{"formula": "rhombohedral MgS (magnesium sulphide)", "sg": "#160", "xc": "GGA-PBEsol", "elastic constant C33 [GPa]": 85.22, "elastic constant C44 [GPa]": 16.88, "Poisson's ratio (Hill average)": 0.360, "longitudinal speed of sound in a polycrystal [km/s]": 6.301, "transverse speed of sound in a polycrystal [km/s]": 2.950, "elastic Debye temperature [K]": 350.1}
{"formula": "tetragonal Ba2In2O5 (barium indate)", "sg": "#121", "xc": "GGA-PBEsol", "elastic constant C33 [GPa]": 116.6, "elastic constant C44 [GPa]": 38.30, "Poisson's ratio (Hill average)": 0.353, "longitudinal speed of sound in a polycrystal [km/s]": 4.721, "transverse speed of sound in a polycrystal [km/s]": 2.250, "elastic Debye temperature [K]": 292.2}
{"formula": "tetragonal CaZnGa2Al", "sg": "#119", "xc": "BEEF-vdW", "elastic constant C33 [GPa]": 133.0, "elastic constant C44 [GPa]": 43.50, "Poisson's ratio (Hill average)": 0.199, "longitudinal speed of sound in a polycrystal [km/s]": 4.950, "transverse speed of sound in a polycrystal [km/s]": 3.036, "elastic Debye temperature [K]": 367.5}
{"formula": "tetragonal NiCuTe", "sg": "#129", "xc": "HSE06", "elastic constant C33 [GPa]": 176.3, "elastic constant C44 [GPa]": 35.96, "Poisson's ratio (Hill average)": 0.338, "longitudinal speed of sound in a polycrystal [km/s]": 4.162, "transverse speed of sound in a polycrystal [km/s]": 2.059, "elastic Debye temperature [K]": 273.2}
{"formula": "tetragonal Ta3TiW4", "sg": "#123", "xc": "HSE06", "elastic constant C33 [GPa]": 317.6, "elastic constant C44 [GPa]": 50.86, "Poisson's ratio (Hill average)": 0.398, "longitudinal speed of sound in a polycrystal [km/s]": 4.371, "transverse speed of sound in a polycrystal [km/s]": 1.802, "elastic Debye temperature [K]": 238.3}
{"formula": "trigonal HfW2S2Se4", "sg": "#156", "xc": "rVV10", "elastic constant C33 [GPa]": 50.38, "elastic constant C44 [GPa]": 15.35, "Poisson's ratio (Hill average)": 0.231}
{"formula": "tetragonal ScZr4", "sg": "#87", "xc": "HSE06", "elastic constant C33 [GPa]": 109.5, "elastic constant C44 [GPa]": 45.84, "Poisson's ratio (Hill average)": 0.319, "longitudinal speed of sound in a polycrystal [km/s]": 4.703, "transverse speed of sound in a polycrystal [km/s]": 2.426, "elastic Debye temperature [K]": 282.4}
{"formula": "SrIrAl4Si2", "sg": "P4/mmm", "xc": "GGA-PBEsol", "elastic constant C33 [GPa]": 165.9, "elastic constant C44 [GPa]": 61.12, "Poisson's ratio (Hill average)": 0.260, "longitudinal speed of sound in a polycrystal [km/s]": 5.852, "transverse speed of sound in a polycrystal [km/s]": 3.335, "elastic Debye temperature [K]": 419.1}
{"formula": "tetragonal Zr4NiCu", "sg": "#123", "xc": "GGA-PBEsol", "elastic constant C33 [GPa]": 164.2, "elastic constant C44 [GPa]": 60.67, "Poisson's ratio (Hill average)": 0.326, "longitudinal speed of sound in a polycrystal [km/s]": 5.079, "transverse speed of sound in a polycrystal [km/s]": 2.583, "elastic Debye temperature [K]": 326.9}
{"formula": "tetragonal RhPtCu4", "sg": "#123", "xc": "GGA-PBEsol", "elastic constant C33 [GPa]": 207.2, "elastic constant C44 [GPa]": 124.0, "Drude plasma energy (mean over directions) [eV]": 5.727, "Drude plasma energy (in the basal plane) [eV]": 6.320, "Drude plasma energy (along c) [eV]": 4.302, "resistivity times mean free path, ρλ (mean over directions) [10⁻¹⁶ Ω m²]": 7.818}
{"formula": "trigonal BaCaZn2Ga2", "sg": "#164", "xc": "HSE06", "elastic constant C33 [GPa]": 66.70, "elastic constant C44 [GPa]": 23.31, "Poisson's ratio (Hill average)": 0.198, "longitudinal speed of sound in a polycrystal [km/s]": 4.101, "transverse speed of sound in a polycrystal [km/s]": 2.516, "elastic Debye temperature [K]": 283.2}
{"formula": "trigonal Hf2PtSSe5", "sg": "#156", "xc": "rVV10", "elastic constant C33 [GPa]": 39.14, "elastic constant C44 [GPa]": 12.16, "Poisson's ratio (Hill average)": 0.244}